Simulation summary

| Compound | System | Method | Remark | Result |
|---|---|---|---|---|
| clean ruthenium (0001) surface | reaction C3H7O* + H2 → iPrOH + H* at a full inhibitor layer of isopropanol (bound by iPrOH → C3H7O* + ½ H2; 3.8 per nm²), 1.57 nm² periodic slab model | r²SCAN+rVV10 | - | H-O distance at the transition state (a bond that the reaction forms) 1.35 Å; H-H distance at the transition state (a bond that the reaction breaks) 0.96 Å; O-Ru distance at the transition state (a bond that the reaction breaks, shortest of 3) 2.23 Å; O-Ru distance at the transition state (a bond that the reaction breaks, longest of 3) 3.13 Å; lower bound on the transition state's imaginary frequency 853 cm-1; zero-point correction to the transition-state energy (relative to the separated reactants) 0.08 eV |
| β-Si3N4(0001) surface terminated with 6.0 Si-H and 6.0 NH groups per nm² | reaction N-H* + HfCp(NMe2)3 → N-Hf(C5H5)(NMe2)2* + HNMe2 (HfCp(NMe2)3 = (cyclopentadienyl)tris(dimethylamido)hafnium), 1.50 nm² slab cell, gas phase at 10 Pa | transition-state theory on ωB97M-V//r²SCAN+rVV10 | r2SCAN+rVV10 missed its lab check on sticking probabilities | Arrhenius activation energy of the reaction from the adsorbed state (250 °C) 1.60 eV; log10 of the rate constant of the reaction from the adsorbed state in s⁻¹ (250 °C) -6.1; log10 of the reverse rate constant in s⁻¹ (250 °C) 9.5; log10 of the reaction probability per collision (250 °C) -16.9 |
| clean TiN(100) | reaction [C4H4N]* + MoO2Cl2 → Cl* + [C4H4N]MoO2Cl* at a full inhibitor layer of pyrrole (bound by pyrrole → C4H4N* + ½ H2; 3.9 per nm²), less one molecule per cell,, 1.78 nm² periodic slab model | r²SCAN+rVV10 | not checked against measurements; in the adsorbed product the ligand only bridges to the surface | reaction energy (from the separated reactants to the adsorbed products) -3.80 eV |
| clean amorphous HfO2 | Mo(CO)6 adsorbed, 1.19 nm² slab cell, gas phase at 10 Pa | transition-state theory on ωB97M-V//r²SCAN+rVV10 | not checked against measurements; one patch of a glass that a learned potential made | log10 of the equilibrium fractional coverage by the intact molecule, ignoring reactions (250 °C) -2.8 |
| bare Cu(111) | H2O adsorbed on a full inhibitor layer of butyl(dimethylamino)dimethylsilane (bound by SiMe2(nBu)(NMe2) → SiC8H20N* + ½ H2; 1.3 per nm²), 1.48 nm² cell, gas at 10 Pa | transition-state theory on optB88-vdW//r²SCAN+rVV10 | r2SCAN+rVV10 missed its lab check on layers' densities and losses | log10 of the equilibrium fractional coverage by the intact molecule, ignoring reactions (250 °C) -5.9 |
| bare W(110) | reaction C4H11O3Si* + H2 → Si(nBu)(OH)3 + H* at a full inhibitor layer of butyltrihydroxysilane (bound by Si(nBu)(OH)3 → SiC4H11O3* + ½ H2; 5.4 per nm²), 1.48 nm² cell | r²SCAN+rVV10 | this method missed its lab check on layers' densities and losses; a higher saddle may lie on the way | transition-state energy (relative to the separated reactants) 1.41 eV; largest barrier from a minimum on the path itself 1.68 eV |
| bare Mo(110) | tricarbonyl(trimethylenemethane)ruthenium adsorbed on a full inhibitor layer of acetic acid (bound by AcOH → C2H3O* + O* + ½ H2; 3.9 per nm²), less one molecule per cell,, 1.54 nm² cell | transition-state theory on r²SCAN+rVV10 | not checked against measurements; it binds more strongly between the inhibitors; rates may be too high at low temperature; with estimated vibrations | log10 of the rate constant of molecular desorption in s⁻¹ (150 °C) 10.1; log10 of the rate constant of molecular desorption in s⁻¹ (250 °C) 12.0 |
| amorphous SiO2 with 4.1 OH/nm² | reaction C4H7O2* + H2O → nPrCOOH + OH* at a full inhibitor layer of butanoic acid (bound by nPrCOOH + OH* → C4H7O2* + H2O; 3.4 per nm²), 1.45 nm² slab cell, gas phase at 10 Pa | transition-state theory on optB88-vdW//r²SCAN+rVV10 | r2SCAN+rVV10 missed its lab check on layers' densities and losses; one patch of a glass that a learned potential made; the slab has a lower form | Arrhenius activation energy of desorption of the gaseous product (250 °C) 1.27 eV; log10 of the rate constant of desorption of the gaseous product in s⁻¹ (250 °C) 6.8 |